Computed values

Formula, Space group, System, Method, Remark, Result, experimental value
Al1 Zn2, No. 194, -, r2SCAN, -, net magnetization 0.0 μB per atom, -
demicheleite-(Br) (BiSBr), Pnma, -, HSE06, -, calculated electronic band gap 2.7 eV, band gap = 1.88 eV (SbSI type)
Cl14 Po3 Zr3, No. 1, -, HSE06+D3, -, calculated electronic band gap 1.8 eV, -
CuCo2S4, Fd-3m, -, r2SCAN, -, net magnetization 0.0 μB per atom, -
B2 F7 Rb1, No. 113, -, r2SCAN+rVV10, without LO-TO splitting, highest Γ-point phonon frequency 1263 cm⁻¹, -
Al2 Li1 Na1 Te4, No. 82, -, r2SCAN, -, net magnetization 0.0 μB per atom, -
Al2 Os1 Ru1, No. 225, -, r2SCAN, -, middle principal plasma frequency normalised by the highest 1; imaginary part of the interband dielectric function averaged over 800–2500 nm 2.3; mean absorption cross section per unit volume of a small sphere in water at wavelengths from 700 to 1350 nm 1.5 μm² per μm³; mean absorption cross section per unit volume of a small sphere in water at wavelengths from 400 to 700 nm 29.4 μm² per μm³, -
As1 La1 Te4, No. 99, no spin, r2SCAN+D4, -, cell volume per atom 31 Å3/atom, -
Na1 O6 Sc1 Ti2, No. 11, -, r2SCAN, -, cell volume per atom 10 Å3/atom, -
B-Ta2O5, C2/c, -, "r2SCAN, of the electrons alone, at long wavelengths", -, refractive index (RI) 2.266; n_max − n_min 0.193, Ta2O5 (phase not stated): refractive index = 2.27 (at 488 nm)
Cd1 Ge1 Na2 S4, No. 82, -, DD-r2SCANH with spin-orbit coupling, -, "DD-r²SCANH direct–fundamental gap difference Eg,dir − Eg 0.00 eV", -
C2 Hf1 U1, No. 123, -, r2SCAN, -, net magnetization 0.0 μB per atom, -
Cs1 I3 Mg1, No. 194, -, r2SCAN+rVV10, -, theoretical density 4.46 g/cm^3; energy relative to the most stable decomposition products -17 meV/atom; cohesion energy 2.87 eV per atom, -
Br6 Cs2 Cu1 Y1, No. 225, -, r2SCAN, -, formation enthalpy -1.8 eV per atom, -
Bi2 Mn2 Sr1, No. 164, -, HSE06, -, calculated minimum direct energy gap 1.02 eV, -
ordered Sn0.5Si0.5F3, No. 1, -, r2SCAN, -, calculated electronic band gap 5.5 eV, -